{"compound": "short-circuited V/PbZr0.5Ti0.5O3/V heterostructure (tetragonal P4mm film, all layers (001)-oriented)", "system": "16 cation planes thick, ending in (Zr,Ti)O2 below and PbO above, ordered alloy, bcc V strained to fit the film, single domain, polarized away from the top interface, at the interface that the polarization points away from", "method": "r2SCAN+rVV10", "remark": "not checked against measurements; the electrode is strained by up to 5.3%; an interface reacted", "areal density of contacts from the film's O to the electrode's V [per nm²]": 31.4, "shortest length of contacts from the film's O to the electrode's V [Å]": 2.00, "mean length of contacts from the film's O to the electrode's V [Å]": 2.02, "areal density of contacts from the film's Pb to the electrode's V [per nm²]": 25.2, "shortest length of contacts from the film's Pb to the electrode's V [Å]": 3.02, "mean length of contacts from the film's Pb to the electrode's V [Å]": 3.07}